Computed values

* O vacancy near the interface of amorphous Al2O3 on bixbyite In2O3(001), 5.2 Å into the a-Al2O3 from interface 1: HSE06 (remark: one site in one model; the defect moves or rebonds away from this site; a nearby site is lower; a lower state of another sort isn't counted; a lower structure may be missing; this method missed its lab check) ε(+2/+1) − E_VBM of bixbyite In2O3 2.34 eV